Simulation summary

[r2SCAN+rVV10] (C2H6OS)(CHBr3) in Cc: electron effective mass m* = 3.50 m0
[r²SCAN] copper magnesium fluoride CuMgF5 in Immm: density of states effective mass for electrons = 7.0 m0, Nc at 300 K = 4.6e+20 cm⁻³, spacing of the two lowest conduction bands in the spin channel of the CBM = 0.07 eV, hole effective mass = 3.9 m0, density-of-states mass md* for holes = 11 m0, effective valence band density of states (300 K) = 8.9e+20 cm⁻³
[r2SCAN+rVV10] PuHgInSb in Pmmm, 121Sb Mössbauer spectrum: Sb Mössbauer shift δ (w.r.t. InSb) = -0.61 mm/s, quadrupolar coupling constant at the Sb nucleus = -14.15 mm/s, EFG Vzz (Sb) = 32.3 ×10²¹ V/m², ηQ(Sb) = 0.24
[r²SCAN] europium thorium fluoride EuThF6 in Cmme: density of states effective mass for electrons = 18 m0, Nc at 300 K = 1.9e+21 cm⁻³, spacing of the two lowest conduction bands in the spin channel of the CBM = 0.02 eV, exchange splitting between the conduction band minima of the two spin channels = 0.00 eV, ΔE to next VB (same spin) = 0.00 eV
[r²SCAN] scandium hafnium carbide ScHf3C4 in P2/c: 400–700 nm absorption cross section per volume of a sphere in water in the small-particle limit = 24 μm²/μm³, 700–1350 nm absorption cross section per volume of a sphere in water in the small-particle limit = 7.7 μm²/μm³
[r²SCAN] holmium aluminum silicide Ho2Al3Si2 in C2/m: bulk modulus K = 95 GPa
[r²SCAN] nickel platinum antimonide Ni2PtSb6 in P-31m: calculated bandgap energy = 0.00 eV
[r²SCAN] alpha-lithium alanate in P2_1/c: linear pressure coefficient of Eg = -92.0 meV/GPa, calculated volume deformation potential of the band gap aV = 1.35 eV, calculated hydrostatic deformation potential of the lowest direct gap (dE/d ln V) = 2.47 eV, bulk modulus = 14.7 GPa
[r²SCAN] nickel gallium phosphide Ni2GaP in P2_1/c: color coordinate L* = 78, CIELAB a* = -1, CIELAB b* (+ yellow, − blue) = 5, C* (CIELAB color) = 6
[r²SCAN] GaCmO3 in Pnma: formation energy = -2.83 eV/atom
[r²SCAN] silver bismuth chromium oxide AgBiCr2O8 in P-3m1: density of states effective mass for electrons = 4.2 m0, Nc at 300 K = 2.2e+20 cm⁻³, energy difference between the first and second conduction bands = 0.12 eV, hole effective mass = 14 m0, density-of-states mass md* for holes = 18 m0, effective valence band density of states (300 K) = 2e+21 cm⁻³
[r2SCAN+U] potassium lanthanum plutonium oxide K2LaPu3O12 in C2/m: formation energy = -2.65 eV/atom